Computed values

We ran DFT (r2SCAN) on AlB2-type CaGa2 [P6/mmm] and found that its EFG tensor eigenvalue V_zz for Ca is 0.10 ×10²¹ V/m², its η of the EFG at Ca is 0.00, its magnitude of the Ca quadrupole coupling constant is 0.097 MHz, its highest zero-field quadrupole resonance frequency of the Ca nuclei is 0.021 MHz, its EFG tensor eigenvalue V_zz for Ga is 5.34 ×10²¹ V/m² and its η of the EFG at Ga is 0.00. We ran DFT (r2SCAN) on rhombohedral InRu2NiSc4 [R-3m] and found that its EFG tensor eigenvalue V_zz for Ni is 1.67 ×10²¹ V/m², its η of the EFG at Ni is 0.00, its magnitude of the Ni quadrupole coupling constant is 6.55 MHz, its highest zero-field quadrupole resonance frequency of the Ni nuclei is 3.27 MHz, its EFG tensor eigenvalue V_zz for Ru is -1.00 ×10²¹ V/m² and its η of the EFG at Ru is 0.00. When hexagonal PbCuYb [P6_3/mmc] is calculated with DFT (r2SCAN), the EFG tensor eigenvalue V_zz for Cu is 3.68 ×10²¹ V/m², the η of the EFG at Cu is 0.00, the magnitude of the Cu quadrupole coupling constant is 19.6 MHz, the highest zero-field quadrupole resonance frequency of the Cu nuclei is 9.78 MHz, the EFG tensor eigenvalue V_zz for Pb is 36.8 ×10²¹ V/m² and the η of the EFG at Pb is 0.00. We ran r2SCAN+rVV10 on trigonal LaBaLiBr6 [P-31c] and found that its EFG tensor eigenvalue V_zz for Br is -6.30 ×10²¹ V/m², its η of the EFG at Br is 0.78, its magnitude of the Br quadrupole coupling constant is 47.0 MHz and its highest zero-field quadrupole resonance frequency of the Br nuclei is 25.8 MHz. When Cu4BrCl5 [Pmmn] is calculated with r2SCAN+U, the EFG tensor eigenvalue V_zz for Br is -12.9 ×10²¹ V/m², the η of the EFG at Br is 0.35, the magnitude of the Br quadrupole coupling constant is 96.2 MHz and the highest zero-field quadrupole resonance frequency of the Br nuclei is 49.1 MHz. When tetragonal SnGeSe4 [P-42c] is calculated with r2SCAN+rVV10, the EFG tensor eigenvalue V_zz for Sn is 3.85 ×10²¹ V/m², the η of the EFG at Sn is 0.00, the EFG tensor eigenvalue V_zz for Ge is 1.29 ×10²¹ V/m², the η of the EFG at Ge is 0.39, the magnitude of the Ge quadrupole coupling constant is 6.11 MHz and the highest zero-field quadrupole resonance frequency of the Ge nuclei is 1.01 MHz. We ran DFT (r2SCAN) on tetragonal RhCa2N2 [I4/mmm] and found that its EFG tensor eigenvalue V_zz for Ca is 0.97 ×10²¹ V/m², its η of the EFG at Ca is 0.00, its magnitude of the Ca quadrupole coupling constant is 0.958 MHz, its highest zero-field quadrupole resonance frequency of the Ca nuclei is 0.205 MHz, its EFG tensor eigenvalue V_zz for Rh is -15.7 ×10²¹ V/m² and its η of the EFG at Rh is 0.00. We ran DFT (r2SCAN) on trigonal cesium aluminum molybdate (CsAlMo2O8) [P-3m1] and found that its EFG tensor eigenvalue V_zz for Cs is -1.96 ×10²¹ V/m², its η of the EFG at Cs is 0.00, its magnitude of the Cs quadrupole coupling constant is 0.163 MHz, its highest zero-field quadrupole resonance frequency of the Cs nuclei is 0.035 MHz, its EFG tensor eigenvalue V_zz for Al is -0.02 ×10²¹ V/m² and its η of the EFG at Al is 0.00. We ran DFT (r2SCAN) on orthorhombic AlZrSc14 [Amm2] and found that its EFG tensor eigenvalue V_zz for Zr is 3.90 ×10²¹ V/m², its η of the EFG at Zr is 0.36, its magnitude of the Zr quadrupole coupling constant is 16.6 MHz, its highest zero-field quadrupole resonance frequency of the Zr nuclei is 4.86 MHz, its EFG tensor eigenvalue V_zz for Al is -2.43 ×10²¹ V/m² and its η of the EFG at Al is 0.27. We ran r2SCAN+U+rVV10 on K5V3Cl12 [P-62m] and found that its EFG tensor eigenvalue V_zz for V is 3.00 ×10²¹ V/m², its η of the EFG at V is 0.31, its magnitude of the V quadrupole coupling constant is 3.78 MHz and its highest zero-field quadrupole resonance frequency of the V nuclei is 0.802 MHz. We ran DFT (r2SCAN) on monoclinic CuHf2 [C2/m] and found that its EFG tensor eigenvalue V_zz for Cu is 6.12 ×10²¹ V/m², its η of the EFG at Cu is 0.51, its magnitude of the Cu quadrupole coupling constant is 32.6 MHz and its highest zero-field quadrupole resonance frequency of the Cu nuclei is 17.0 MHz. When WO2 [P42/mnm] is calculated with r2SCAN+U, the EFG tensor eigenvalue V_zz for W is 33.8 ×10²¹ V/m², the η of the EFG at W is 0.58, the EFG tensor eigenvalue V_zz for O is -2.23 ×10²¹ V/m², the η of the EFG at O is 0.46, the magnitude of the O quadrupole coupling constant is 1.38 MHz and the highest zero-field quadrupole resonance frequency of the O nuclei is 0.398 MHz. We ran DFT (r2SCAN) on tetragonal Sc4O5 [I4/m] and found that its EFG tensor eigenvalue V_zz for Sc is -1.20 ×10²¹ V/m², its η of the EFG at Sc is 0.82, its magnitude of the Sc quadrupole coupling constant is 6.40 MHz and its highest zero-field quadrupole resonance frequency of the Sc nuclei is 1.27 MHz. When tetragonal InCu3Te4 [P-4m2] is calculated with r2SCAN+rVV10, the EFG tensor eigenvalue V_zz for In is -2.97 ×10²¹ V/m², the η of the EFG at In is 0.00, the magnitude of the In quadrupole coupling constant is 55.5 MHz and the highest zero-field quadrupole resonance frequency of the In nuclei is 9.24 MHz. When tetragonal NiCrV2 [P4/mmm] is calculated with DFT (r2SCAN), the EFG tensor eigenvalue V_zz for V is 2.23 ×10²¹ V/m², the η of the EFG at V is 0.04, the magnitude of the V quadrupole coupling constant is 2.80 MHz, the highest zero-field quadrupole resonance frequency of the V nuclei is 0.600 MHz, the EFG tensor eigenvalue V_zz for Cr is -2.65 ×10²¹ V/m² and the η of the EFG at Cr is 0.00. When rhombohedral In2RbCsI8 [R-3] is calculated with r2SCAN+rVV10, the EFG tensor eigenvalue V_zz for Cs is -3.28 ×10²¹ V/m², the η of the EFG at Cs is 0.00, the magnitude of the Cs quadrupole coupling constant is 0.272 MHz, the highest zero-field quadrupole resonance frequency of the Cs nuclei is 0.058 MHz, the EFG tensor eigenvalue V_zz for Rb is 0.065 ×10²¹ V/m² and the η of the EFG at Rb is 0.00.